{"formula": "CaGaGeH", "sg": "P3m1", "case": "(11-20) surface, 6.2 Å film", "xc": "optB86b-vdW", "remark": "doubtful: it includes the strain energy of another functional's geometry", "surface energy [J/m²]": 1.0}
{"formula": "PtPdGeSi", "sg": "No. 26", "xc": "PBE", "lowest optical phonon at the zone centre (negative if imaginary) [cm⁻¹]": 61.96}
{"formula": "YScIn2N4", "sg": "No. 10", "xc": "SevenNet-l3i5 (machine-learned potential)", "bulk modulus [GPa]": 176}
{"formula": "InGaAl2O6", "sg": "No. 146", "case": "neutral native Al interstitial (Al_{i}), calculated in a cell of 40 atoms", "xc": "PBEsol", "largest shift of a host atom [Å]": 0.940}
{"formula": "WMoSe2Te2", "sg": "P3m1", "case": "neutral Te-on-Se antisite (next to 3 W), 24-atom cell, from the pure elements", "xc": "rev-vdW-DF2", "formation energy [eV]": 0.7}
{"formula": "Bi2Sb2SeS3Te2", "sg": "No. 6", "xc": "PBE+D3(BJ)", "energy of mixing from BiSbSe2Te and BiSbS2Te in the R3m structure [meV/atom]": 2.303}
{"formula": "Bi3GaBr3", "sg": "Pm-3m", "xc": "r2SCAN", "density [g/cm³]": 6.851, "mean distance to the nearest neighbour [Å]": 3.050, "lattice constant a [Å]": 6.100, "mean distance from Bi to its 6 nearest neighbours [Å]": 3.050}
{"formula": "Sr2HfSnO6", "sg": "No. 87", "case": "(100) face, film 11.4 angstroms in thickness", "xc": "revPBE", "computed band gap [eV]": 2.8}
{"formula": "ZrO2", "sg": "Pca21", "case": "(100) surface, 5.3 Å film", "xc": "PBEsol", "distance between the film's outermost nuclei [Å]": 4.504}
{"formula": "Ir2GaPb", "sg": "P-6m2", "case": "(11-20) surface, 7.9 Å film", "xc": "optB88-vdW", "remark": "doubtful: it includes the strain energy of another functional's geometry", "surface energy [J/m²]": 1.5}
{"formula": "AlGaN2", "sg": "Cm", "xc": "LDA", "computed band gap [eV]": 3.2}
{"formula": "TaWS2Se2", "sg": "No. 187", "case": "As-for-S substitution (As_{S}), 25% As substitution", "xc": "vdW-DF-cx", "density of states within about 0.4 eV of the Fermi level [states/eV per atom]": 0.426}
{"formula": "InBi", "sg": "P63/mmc", "case": "(11-20) surface, 8.7 Å film", "xc": "r2SCAN", "work function [eV]": 4.6}
{"formula": "In8Te4SeS3", "case": "2D sheet", "xc": "PBEsol", "remark": "doubtful", "electron affinity [eV]": 4.2}
{"formula": "CdI2-type HfS2", "case": "2D sheet, 4L", "xc": "SCAN", "ionization energy [eV]": 6.6}
{"formula": "TiSi", "case": "thin film exposing the (010) face, approximately 10 Å thick, with Zr on the outermost Ti sites", "xc": "PBE", "work function [eV]": 3.2}